According to B2GP-PLYP-D3(BJ)//ωB97X-D3(BJ), the reaction WCl4Br(g) + e⁻ → WCl3Br⁺(g) + Cl(g) + 2e⁻ (remark: not checked against measurements) has a thermochemical threshold Eth(0 K) of 10.75 eV.
At the B2GP-PLYP-D3(BJ)//ωB97X-D3(BJ) level, the gas-phase ion-pair formation e⁻ + InMe2(NMe3) → InMe2⁻ + NMe3⁺ + e⁻ (remark: not checked against measurements) shows a thermochemical threshold Eth(0 K) of 7.18 eV.
At the PBE0-D3(BJ)//ωB97X-D3(BJ) level, the reaction YOBr(g) + e⁻ → YBr⁺(g) + O(g) + 2e⁻ (remark: not checked against measurements) shows a thermochemical threshold Eth(0 K) of 13.07 eV.
According to ωB97M-V//ωB97X-D3(BJ), the gas-phase dissociative ionization e⁻ + SiCl3(acac) → SiCl3 + acac⁺ (rearranged) + 2 e⁻ (acac: acetylacetonato) (remark: not checked against measurements) has a thermochemical threshold Eth(0 K) of 12.50 eV.
At the PBE0-D3(BJ)//ωB97X-D3(BJ) level, the gas-phase dissociative ionization e⁻ + (SiH3)2O → SiH2(OSiH3) + H⁺ + 2 e⁻ (remark: not checked against measurements) shows a thermochemical threshold Eth(0 K) of 17.37 eV.
At the r²SCAN-D4//ωB97X-D3(BJ) level, the reaction VH(g) + e⁻ → V⁺(g) + H⁻(g) + e⁻ (remark: not checked against measurements) shows a thermochemical threshold Eth(0 K) of 8.76 eV.
At the CCSD(T)//ωB97X-D3(BJ) level, the gas-phase dissociative electron attachment e⁻ + MeCH=NH → CH3CHN⁻ + H (parent molecule: ethanimine) (remark: not checked against measurements) shows a thermochemical threshold Eth(0 K) of 3.16 eV.
At the ωB97M-V//ωB97X-D3(BJ) level, the dissociative (e,2e) ionization of gas-phase PH(NH2) to NH2⁺ and neutral PH (remark: not checked against measurements; a structure keeps a stray imaginary mode) shows a thermochemical threshold Eth(0 K) of 14.50 eV.
According to B2GP-PLYP-D3(BJ)//ωB97X-D3(BJ), the gas-phase dissociative electron attachment e⁻ + AlMe2(SMe) → AlMe(SMe) + CH3⁻ (remark: not checked against measurements) has a thermochemical threshold Eth(0 K) of 3.45 eV.
According to PBE0-D3(BJ)//ωB97X-D3(BJ), the gas-phase ion-pair formation e⁻ + TiCl2(OMe)2 → TiCl(OMe)2⁺ + Cl⁻ + e⁻ (remark: not checked against measurements) has a thermochemical threshold Eth(0 K) of 7.94 eV.
At the r²SCAN-D4//ωB97X-D3(BJ) level, the gas-phase dissociative ionization e⁻ + TaCl5(NHMe2) → TaCl4(NHMe2) + Cl⁺ + 2 e⁻ (remark: not checked against measurements) shows a thermochemical threshold Eth(0 K) of 16.89 eV.
At the ωB97M-V//ωB97X-D3(BJ) level, dissociative ionization of gaseous SFCl into SF + Cl⁺ + 2 e⁻ by electron impact (remark: not checked against measurements) shows a thermochemical threshold Eth(0 K) of 15.84 eV.
At the ωB97M-V//ωB97X-D3(BJ) level, the Te(NCO) + H⁻ channel of DEA to gaseous TeH(NCO) (remark: not checked against measurements) shows a thermochemical threshold Eth(0 K) of 1.77 eV.
At the PBE0-D3(BJ)//ωB97X-D3(BJ) level, the gas-phase dissociative electron attachment e⁻ + AlMe(iBu) → Al(iBu) + CH3⁻ (remark: not checked against measurements) shows a thermochemical threshold Eth(0 K) of 2.12 eV.
At the B2GP-PLYP-D3(BJ)//ωB97X-D3(BJ) level, the gas-phase dissociative ionization e⁻ + SH(OMe) → S(OMe) + H⁺ + 2 e⁻ (remark: not checked against measurements) shows a thermochemical threshold Eth(0 K) of 16.72 eV.
At the PBE0-D3(BJ)//ωB97X-D3(BJ) level, the gas-phase dissociative ionization e⁻ + InEtCl2 → InEtCl + Cl⁺ + 2 e⁻ (remark: not checked against measurements) shows a thermochemical threshold Eth(0 K) of 16.80 eV.
At the ωB97M-V//ωB97X-D3(BJ) level, the gas-phase dissociative electron attachment e⁻ + ScHEt2 → ScEt2 + H⁻ (remark: not checked against measurements) shows a thermochemical threshold Eth(0 K) of 2.53 eV.
According to CCSD(T)//ωB97X-D3(BJ), the gas-phase ion-pair dissociation e⁻ + GaHCl2 → GaCl2⁺ + H⁻ + e⁻ (remark: not checked against measurements) has a thermochemical threshold Eth(0 K) of 10.73 eV.
At the B2GP-PLYP-D3(BJ)//ωB97X-D3(BJ) level, the WBr3 + Br⁻ channel of DEA to gaseous WBr4 (remark: not checked against measurements) shows a thermochemical threshold Eth(0 K) of 0.23 eV.
At the ωB97M-V//ωB97X-D3(BJ) level, the gas-phase dissociative electron attachment e⁻ + InEtCl2 → InCl2⁻ + C2H5 (remark: not checked against measurements) shows a thermochemical threshold Eth(0 K) of -0.80 eV.
According to PBE0-D3(BJ)//ωB97X-D3(BJ), the gas-phase ion-pair formation e⁻ + SnMe3(acac) → SnMe2(acac)⁺ + CH3⁻ + e⁻ (acac: acetylacetonato) (remark: not checked against measurements) has a thermochemical threshold Eth(0 K) of 7.68 eV.
According to ωB97M-V//ωB97X-D3(BJ), the gas-phase dissociative electron attachment e⁻ + GeO2 → GeO + O⁻ (remark: not checked against measurements) has a thermochemical threshold Eth(0 K) of 1.32 eV.
At the ωB97M-V//ωB97X-D3(BJ) level, the gas-phase ion-pair formation e⁻ + MoI3 → MoI2⁺ + I⁻ + e⁻ (remark: not checked against measurements) shows a thermochemical threshold Eth(0 K) of 7.78 eV.
According to B2GP-PLYP-D3(BJ)//ωB97X-D3(BJ), the gas-phase dissociative ionization e⁻ + HNMe2 → NHMe + CH3⁺ + 2 e⁻ (parent molecule: dimethylamine) (remark: this method's mean absolute error is over its lab check's limit) has a thermochemical threshold Eth(0 K) of 13.11 eV.